Calculated properties

| Formula | Symmetry | Method | Gain of the lowest order found, collinear or not, over the try's own [meV per magnetic atom] | Gain of a non-collinear order with the crystal held [meV per magnetic atom] | Gain of a non-collinear order over the lowest collinear one [meV per magnetic atom] | Gain of a non-coplanar order over the lowest flat or collinear one [meV per magnetic atom] | Lead of the lowest order, collinear or not, over parallel spins [meV per magnetic atom] | Magnetisation with spins free to turn [T] |
|---|---|---|---|---|---|---|---|---|
| rhombohedral Cr3FeMn2O8 | #166 | r2SCAN+U | 0.0 | 0.0 | 0.0 | 0.0 | 66 | 0.00 |
| double perovskite MoMnBa2O6 | - | r2SCAN+U | 0.0 | 0.0 | 0.0 | 0.0 | 12 | 0.00 |